First-principles data

Formula	Space group	Theory	Remark	Highest phonon wavenumber at q = 0 (without LO–TO splitting) [1/cm]
TaMo2Si2C5	P3m1	PBEsol	without LO-TO splitting	792
Al₂Ga₄Sb₃As₃	No. 115	PBEsol	without LO-TO splitting	353
ZrTi4MoN6	P3m1	PET-OMAD-S (machine-learned potential)	without LO-TO splitting	607
WZrB₄	No. 71	PBEsol	without LO-TO splitting	846